Calculated properties

Q: What does the study of doping limits (r2SCAN, against HSE06's band edges) give for Y3Ga3Ir2O12 (Ia-3d)?
A: The p-type pinning level E_pin − E_VBM is -1.68 eV and the CBM energy minus n-type Fermi-level pinning energy is 1.47 eV.

Q: What does the study of a defect (r2SCAN, against HSE06's band edges, with one trapped carrier's self-interaction removed) give for magnesium substituting for scandium (MgSc) in ScIrO3 (R-3)?
A: The dopant formation energy at mid-gap is -1.10 eV.

Q: What does HSEsol give for Sc23SbTe12S24 (Pmm2)?
A: The mean atomic volume is 24.6 Å^3/atom.

Q: What does hybrid DFT (HSE06) give for Li2VO3(OH) (P21)?
A: The calculated direct band gap is 4.67 eV.

Q: What does hybrid DFT (HSE06) give for KNaB2Te2O10 (C2)?
A: The calculated direct band gap is 3.40 eV.

Task: estimate the hybrid DFT (HSE06) result for CsSi (I41/a).
Answer: calculated direct band gap 1.76 eV and calculated band gap in the presence of spin-orbit coupling 1.62 eV

Task: estimate the r2SCAN+rVV10 result for Li2CdSiSe4 (P21).
Answer: magnetic moment 0.00 μB per atom

Q: What does hybrid DFT (HSE06) give for CsYZnTe3 (Cmcm)?
A: The calculated direct band gap is 2.14 eV and the calculated band gap in the presence of spin-orbit coupling is 1.87 eV.